{"compound": "4H-carborundum", "system": "scandium dopant on a carbon site, 4H polytype, hexagonal (h) C site, charge +3, 2 unpaired electrons, Sc relaxed off the site, like an interstitial beside a vacancy", "method": "r2SCAN + T-matrix", "remark": "not checked against measurements; the defect's scattering is probably a little low; a charged defect's resonance can depend on the cell's size; leaves out scattering by the defect's spin or reorientation", "lowest resonant phonon-scattering frequency, sharp or broad, from the scattering phase shifts [THz]": 4.7}
{"compound": "amorphous In-Ga-Zn oxide (In:Ga:Zn = 1:3:6)", "system": "O atom (bonded to 2 Ga and 1 Zn; to 1 Ga and 2 Zn without the defect; 2.42 Å from the defect) at interstitial H (charge -1; as H on metal; nearest metals Zn at 1.6 Å, Zn at 1.7 Å, Zn at 2.9 Å, Zn at 3.1 Å and Zn at 3.2 Å)", "method": "LAK on r2SCAN geometries", "remark": "such values missed their lab check; a learned potential made the glass; usually not the lowest form at this charge; includes a lasting rearrangement of the glass", "C_Q(¹⁷O) [MHz]": 4.77}
{"compound": "wurtzite GaN", "space_group": "P63mc", "system": "Be on Ga's site next to In on Ga's site, charge 0, spin 1/2, about C1 symmetry, nucleus: Ga with 4 N at 1.93 to 1.95 Å, 1.94 Å from the atom with the most spin", "method": "HSE", "remark": "the isotropic part lacks core polarization", "smallest-magnitude principal value of the ⁶⁹Ga hyperfine tensor [MHz]": -95.6, "⁶⁹Ga A-tensor eigenvalue of intermediate magnitude [MHz]": -95.9, "gallium-69 hyperfine parameter along the principal axis of strongest coupling [MHz]": -97.6}
{"compound": "metathesis reaction Pt(CH2CHCH2)2 + SiCl(CH3)3 → Pt(CH2CHCH2)Cl + Si(CH2CHCH2)(CH3)3 in the gas phase", "method": "transition-state theory with Eckart tunneling on ωB97M-V//ωB97X-D3(BJ)", "remark": "not checked against measurements; part of the path wasn't followed, so the barrier may be higher", "high-pressure-limit log₁₀(reaction efficiency per collision) at 100 °C": -22.2, "high-pressure-limit log₁₀(reaction efficiency per collision) at 200 °C": -18.8, "high-pressure-limit log₁₀(reaction efficiency per collision) at 300 °C": -16.6, "high-pressure-limit log₁₀(reaction efficiency per collision) at 400 °C": -15.0}
{"compound": "bare monoclinic HfO2(001)", "system": "Si atom (bonded to N and 3 C; Si-N 1.72 Å, Si-C 1.85 to 1.93 Å) of intact adsorbed SiMe3(NHSiMe3), coverage 0.95 per nm²", "method": "HSE06 ΔSCF on r2SCAN+rVV10 geometries", "remark": "not checked against measurements; the surface is metastable, as it has a lower form; at best metastable, as a reacted form is lower; a bond of the surface opens", "Si 2p3/2 binding energy shift referenced to Si bonded to N and 3 C in gaseous SiMe3(NHSiMe3) [eV]": 0.39}
{"compound": "amorphous oxide with a metal composition of In:Ga:Zn = 3:2:1", "system": "O atom (bonded to 2 In and 1 Ga; 2.44 Å from the defect) at an O vacancy holding two H (charge 0; as two H on metals; the missing O was bonded to 1 In, 1 Ga and 1 Zn; nearest metals Ga at 1.8 Å, Zn at 1.9 Å, In at 2.2 Å, Ga at 3.2 Å and Ga at 3.5 Å)", "method": "LAK on r2SCAN geometries", "remark": "such values missed their lab check; a learned potential made the glass", "C_Q(¹⁷O) [MHz]": 4.50}
{"compound": "Sr-Nb co-doped Pbcn Hf0.5Zr0.5O2 (6.25 cat.% Sr, 12.5 cat.% Nb)", "system": "stress-free, one quasi-random Hf13Zr13Nb4Sr2O64 cell", "method": "HSE06 on r2SCAN+rVV10 geometries", "remark": "not checked against measurements", "calculated Eg (counting any defect levels) [eV]": 4.70}
{"compound": "rutile-structured SnO2 (110) surface without adsorbates", "system": "etch step *OH + *OH → *O + H2O(g) (H2O forming from OH and a neighbouring OH; once the site has reacted with 2 HBr), 1.29 nm² cell", "method": "RPBE//r2SCAN+rVV10", "remark": "not checked against measurements; sensitive to the slab's thickness; the initial surface may have a lower form", "reaction energy to separated products [eV]": 1.60, "E(adsorbed products) − E(reactants), before desorption [eV]": 1.37}